First-principles data

- α-quartz SiO2 (space group P3221, trigonal), F_i-N_O complex, defect charge 0, C1 point symmetry: HSE06 at r2SCAN's lattice nitrogen–fluorine bond distance in the defect center 1.411 angstrom